First-principles data

## tetragonal ordered MgS0.5Se0.5 (P-4m2)
PET-OMAD-S (machine-learned potential) results
bulk modulus K: 50 GPa

## monoclinic Na8Ni5O10 (Cm)
PBE+U results
formation enthalpy: -1.34 eV/atom

## fcc Pd, -3% biaxial strain in the (001) plane
MEAM (force field) results
strain energy: 14.76 meV per atom
average in-plane stress (σxx + σyy)/2 (tensile > 0): -5.841 GPa

## tetragonal ZnSnO2 (P4/nmm)
rev-vdW-DF2 results
volumetric mass density: 5.250 g/cm3
mean distance to the closest neighbouring atom: 2.141 Å
cell length a: 3.941 Å
c-axis length: 8.801 Å
average nearest-neighbor distance at the 4-coordinate Zn site: 2.013 Å

## tetragonal CsAuBr3 perovskite (I4/mmm)
DFT-PBE results
remark: without LO-TO splitting
ω_max(Γ): 230 cm⁻¹

## orthorhombic SnZrTi2O8 (Pmm2)
SevenNet-0 (machine-learned potential) results
formation enthalpy: -2.66 eV/atom

## trigonal Al3PAs2 (P3m1), -2% uniaxial strain along [11-20]
MACE-MPA-0 (machine-learned potential) results
strain energy: 2.906 meV per atom
axial stress under uniaxial loading (tensile positive): -2.061 GPa

## monoclinic ordered Cd0.75Zn0.25Se (Pm), at 4 GPa
CHGNet 0.3.0 (machine-learned potential) results
remark: without LO-TO splitting
ω_max(Γ): 201 cm⁻¹